According to r2SCAN, ordered Rb0.2Cs0.6K0.2F (space group Cm) has a mean distance from K to its 6 nearest neighbours of 2.759 Å and a mean distance from Cs to its 6 nearest neighbours of 2.973 Å.
At the HSE06 level, Cs4KNaAt6 (space group C2/m) shows a mean distance from K to its 6 nearest neighbours of 3.691 Å and a mean distance from Na to its 6 nearest neighbours of 3.528 Å.
At the HSE06 level, K2LiF3 (space group C2/c) shows a mean distance from K to its 6 nearest neighbours of 2.659 Å and a mean distance from Li to its 6 nearest neighbours of 2.360 Å.
According to HSE06, CsK2Co3Se6 (space group C2/m) has a mean distance from K to its 6 nearest neighbours of 3.319 Å and a mean distance from Cs to its 6 nearest neighbours of 3.357 Å.